Simulation summary

When a surface Ge atom (bonded to 3 Ge, and to Hf of the adsorbate; 0.4 Å below the adsorbate-free surface's top heavy atom) beside intact adsorbed HfCp(NMe2)3 on bare Ge(100) in the p(2×2) buckled-dimer reconstruction (coverage = 0.78/nm2) is calculated with r2SCAN on r2SCAN+rVV10 geometries (remark: partly dissociated, with a bond stretched by over 18%), the Bader charge of Ge (ground state) is -0.30 e and the Bader charge of Ge (with the core hole, counting its charge) is -0.54 e.